DFT results

Within SevenNet-l3i5 (machine-learned potential), Co2Ce2Si5Ge (space group Amm2) is found to have a VRH shear modulus G of 45.18 GPa, a Hill-averaged Young's modulus of 121.0 GPa, a highest Gamma-point phonon wavenumber of the calculated cell of 438.1 1/cm, an alloy formation enthalpy from the I4mm parent compounds CeCoGe3 and CeCoSi3 of -4.107 meV/atom, a Poisson's ratio (Hill) of 0.339 and a polycrystalline longitudinal elastic wave velocity vl of 5.473 km s⁻¹.